Task: estimate the r²SCAN result for Cm$_{4}$Rh$_{3}$Cu (Pmm2, orthorhombic).
Answer: states at the Fermi level 0.58 per eV per atom

Q: What does r²SCAN give for Sc$_{2}$Ir$_{12}$P$_{7}$ (P-6, hexagonal)?
A: The reflectance (450 nm) is 48 %, the reflectance (550 nm) is 46 %, the reflectance (633 nm) is 45 % and the reflectance (650 nm) is 45 %.

Q: What does r2SCAN+rVV10 give for Ta$_{2}$VS$_{6}$ (C2/m, monoclinic)?
A: The quadrupole coupling size (V) is 3.37 MHz and the highest NQR line (V) is 0.721 MHz.

Q: What does r²SCAN give for Ca$_{2}$MnRh$_{2}$ (Immm, orthorhombic)?
A: The nearest neighbours (Mn–Rh) is 2.54 Å and the nearest neighbours (Ca–Rh) is 3.03 Å.

Task: estimate the r2SCAN+rVV10 shifted to the HSE06 gap result for Sn(BF$_{4}$)I (C2/m, monoclinic).
Answer: refractive index at 589 nm (along b) 1.69, refractive index at 589 nm (at 16° from a) 2.00 and refractive index at 589 nm (at 40° from c) 2.05

Task: estimate the r²SCAN result for La$_{8}$Sn$_{5}$Te (I-4, tetragonal).
Answer: field gradient Vzz (Te) 7.65 ×10²¹ V/m² and field gradient's asymmetry (Te) 0.00

Q: What does r²SCAN give for CuAl (Cmcm, orthorhombic) (remark: metallic, and in good metals electrons carry most of the heat)?
A: The electronic thermal conductivity by Wiedemann Franz at 300 K is 140 W/(m K), the bulk over shear modulus is 2.99, the longitudinal sound speed is 5.72 km/s, the transverse sound speed is 2.75 km/s, the mean sound speed is 3.09 km/s, the Debye temperature is 389 K and the minimum lattice thermal conductivity is 1.1 W/(m K).

Q: What does r²SCAN give for Ta$_{2}$RuPtSn$_{2}$ (I-42d, tetragonal)?
A: The mean Bader charge (Ta) is 1.39 e, the mean Bader charge (Ru) is -1.41 e, the mean Bader charge (Pt) is -1.87 e and the mean Bader charge (Sn) is 0.25 e.